DFT results

Task: estimate the DFT (LDA) result for a (101) slab of Pt4RuW5 (space group P4/mmm) (10.8 Å thick layer).
Answer: D(E) averaged from about 0.2 eV below to about 0.2 eV above E_F 0.954 states/eV per atom

Task: estimate the DFT-r2SCAN result for a (110) slab of Zn4YSr3 (space group P4/mmm) (13.2 Å thick layer).
Answer: D(E) averaged from about 0.2 eV below to about 0.2 eV above E_F 0.816 states/eV per atom

Q: What does DFT-PBEsol give for Nb2HfN (space group P4/nmm)?
A: The D(E) averaged from about 0.2 eV below to about 0.2 eV above E_F is 0.790 states/eV per atom.

Task: estimate the DFT-HSE06 result for a (001) film of MgIn8 (about 10 Å thick) (remark: doubtful).
Answer: D(E) averaged from about 0.2 eV below to about 0.2 eV above E_F 0.328 states/eV per atom

Q: What does v2-sregTM give for a (110) film of ZrTiPd2 (about 13 Å thick (on the ordered crystal's own axes))?
A: The D(E) averaged from about 0.2 eV below to about 0.2 eV above E_F is 1.010 states/eV per atom.

Task: estimate the PBEsol+SOC result for SnRuMnTi (space group F-43m).
Answer: D(E) averaged from about 0.2 eV below to about 0.2 eV above E_F 0.742 states/eV per atom, max. atomic spin moment m_s 1.092 Bohr magnetons and largest magnitude of the atomic orbital moment μ_L 0.050 Bohr magnetons

Task: estimate the HSEsol result for a (11-20) slab of Ni3CoFe2 (space group P-3m1) (6.2 Å thick layer) (remark: doubtful: the cells may be in different spin or electronic states, so their differences needn't come from the stated change).
Answer: D(E) averaged from about 0.2 eV below to about 0.2 eV above E_F 0.245 states/eV per atom, degree of spin polarisation around E_F 4.93 % and max. atomic spin moment m_s 3.414 Bohr magnetons

Task: estimate the DFT (LDA) result for a (110) slab of ZnAgPtSc (space group F-43m) (9.0 Å thick layer) (remark: doubtful).
Answer: D(E) averaged from about 0.2 eV below to about 0.2 eV above E_F 0.486 states/eV per atom

Task: estimate the optPBE-vdW result for the (11-20) surface of RhNi2Te6 (space group P-31m) (10.1 Å film).
Answer: D(E) averaged from about 0.2 eV below to about 0.2 eV above E_F 0.626 states/eV per atom

Task: estimate the DFT-HSE06 result for a (10-10) slab of AlZn2Y4Mg (space group R-3m) (5.9 Å thick layer).
Answer: D(E) averaged from about 0.2 eV below to about 0.2 eV above E_F 0.797 states/eV per atom

Q: What does DFT-r2SCAN give for a (100) slab of PtCaSiGe2 (space group I4mm) (4.4 Å thick layer)?
A: The D(E) averaged from about 0.2 eV below to about 0.2 eV above E_F is 0.657 states/eV per atom.

Task: estimate the r²SCAN+SOC result for a (100) slab of La5P4Sb (space group C2/m) (18.6 Å thick layer).
Answer: D(E) averaged from about 0.2 eV below to about 0.2 eV above E_F 0.145 states/eV per atom